{"compound": "lithium borohydride", "space_group": "Cc", "method": "DD-RSH-CAM", "calculated minimum direct energy gap less the fundamental gap with the dielectric-dependent range-separated hybrid DD-RSH-CAM [eV]": 0.66}
{"compound": "KTl3Cl4", "space_group": "P4/mmm", "method": "DD-RSH-CAM with spin-orbit coupling", "calculated minimum direct energy gap less the fundamental gap with the dielectric-dependent range-separated hybrid DD-RSH-CAM [eV]": 0.30}
{"compound": "Ca3PN", "space_group": "Pnma", "method": "DD-RSH-CAM", "calculated minimum direct energy gap less the fundamental gap with the dielectric-dependent range-separated hybrid DD-RSH-CAM [eV]": 0.00}
{"compound": "copper antimony disulfide", "space_group": "Pnma", "method": "DD-RSH-CAM with spin-orbit coupling", "calculated minimum direct energy gap less the fundamental gap with the dielectric-dependent range-separated hybrid DD-RSH-CAM [eV]": 0.05}
{"compound": "lithium calcium hydride (LiCaH3)", "space_group": "Pm-3m", "method": "DD-RSH-CAM", "calculated minimum direct energy gap less the fundamental gap with the dielectric-dependent range-separated hybrid DD-RSH-CAM [eV]": 1.59}
{"compound": "lutetium gallium oxide (LuGaO3)", "space_group": "P6_3/mmc", "method": "DD-RSH-CAM with spin-orbit coupling", "calculated minimum direct energy gap less the fundamental gap with the dielectric-dependent range-separated hybrid DD-RSH-CAM [eV]": 0.26}
{"compound": "BiB2AsO6", "space_group": "P2_1", "method": "DD-RSH-CAM with spin-orbit coupling", "calculated minimum direct energy gap less the fundamental gap with the dielectric-dependent range-separated hybrid DD-RSH-CAM [eV]": 0.02}
{"compound": "CaAlSiH", "space_group": "P3m1", "method": "DD-RSH-CAM", "calculated minimum direct energy gap less the fundamental gap with the dielectric-dependent range-separated hybrid DD-RSH-CAM [eV]": 0.81}
{"compound": "Ag2BrCl3", "space_group": "R-3m", "method": "DD-RSH-CAM with spin-orbit coupling", "calculated minimum direct energy gap less the fundamental gap with the dielectric-dependent range-separated hybrid DD-RSH-CAM [eV]": 0.17}
{"compound": "cesium potassium bismuth bromide (Cs2KBiBr6)", "space_group": "I4/m", "method": "DD-RSH-CAM with spin-orbit coupling", "calculated minimum direct energy gap less the fundamental gap with the dielectric-dependent range-separated hybrid DD-RSH-CAM [eV]": 0.00}
{"compound": "potassium hexafluorosilicate", "space_group": "P-3m1", "method": "DD-RSH-CAM", "calculated minimum direct energy gap less the fundamental gap with the dielectric-dependent range-separated hybrid DD-RSH-CAM [eV]": 0.01}
{"compound": "cubic perovskite cesium calcium fluoride", "space_group": "Pm-3m", "method": "DD-RSH-CAM with spin-orbit coupling", "calculated minimum direct energy gap less the fundamental gap with the dielectric-dependent range-separated hybrid DD-RSH-CAM [eV]": 0.00}
{"compound": "monoclinic thallium indium disulfide", "method": "DD-RSH-CAM with spin-orbit coupling", "calculated minimum direct energy gap less the fundamental gap with the dielectric-dependent range-separated hybrid DD-RSH-CAM [eV]": 0.00}
{"compound": "Rb2Be3(CN2)4", "space_group": "C2", "method": "DD-RSH-CAM with spin-orbit coupling", "calculated minimum direct energy gap less the fundamental gap with the dielectric-dependent range-separated hybrid DD-RSH-CAM [eV]": 0.32}
{"compound": "cesium gold sulfide (CsAu3S2)", "space_group": "R-3m", "method": "DD-RSH-CAM with spin-orbit coupling", "calculated minimum direct energy gap less the fundamental gap with the dielectric-dependent range-separated hybrid DD-RSH-CAM [eV]": 0.11}
{"compound": "strontium magnesium nitride (SrMg2N2)", "space_group": "P-3m1", "method": "DD-RSH-CAM with spin-orbit coupling", "calculated minimum direct energy gap less the fundamental gap with the dielectric-dependent range-separated hybrid DD-RSH-CAM [eV]": 0.00}